Simulation summary

A Ni atom occupying a Hf lattice site in m-HfO2 (charge +1, spin 1/2, about C1 symmetry, nucleus: Hf with 7 O at 2.03 to 2.40 Å, 2.4 Å from the atom with the most spin) was studied in DFT-HSE06 (remark: a lower, rearranged state exists; the ground state is unsure), where its Voronoi spin population of the atom equals -0.008 electrons, its p-orbital spin population in the atom's PAW sphere equals -0.001 electrons and its d contribution to the site's PAW-sphere spin magnetisation equals -0.007 electrons. The complex formed by a missing Si atom and a P atom occupying a Ge lattice site in zinc blende Si0.5Ge0.5 in F-43m, no. 216 (an ordered alloy, charge -2, spin 1/2, about Cs symmetry, nucleus: Si with 4 Ge at 2.41 to 2.47 Å, 2.47 Å from the atom with the most spin, mean of 2 alike) was studied in DD-PBE0 on HSE06 geometries, where its Voronoi spin population of the atom equals 0.068 electrons. Within PBEsol on HSE06 geometries, the complex formed by a substitutional B impurity and a substitutional Al impurity in diamond cubic Si (charge -1, spin 1/2, about C3v symmetry, nucleus: Si with 4 Si at 2.36 to 2.37 Å, 6.44 Å from the atom with the most spin, mean of 3 alike) (remark: probably depends on the cell's size) is found to have a Voronoi spin population of the atom of 0.010 electrons. Within DFT-HSE06, the complex formed by a B atom occupying a Si lattice site and a B atom occupying a C lattice site in 4H-SiC in P63mc, no. 186 (4H polytype, charge -1, spin 1/2, on the hexagonal site of Si and the quasi-cubic site of C, about Cs symmetry, nucleus: Si with 4 C at 1.89 to 1.92 Å, 3.05 Å from the atom with the most spin) is found to have a Voronoi spin population of the atom of 0.009 electrons, an integrated s spin density inside the atomic PAW sphere of 0.001 electrons, a p-orbital spin population in the atom's PAW sphere of 0.007 electrons and a d contribution to the site's PAW-sphere spin magnetisation of 0.001 electrons.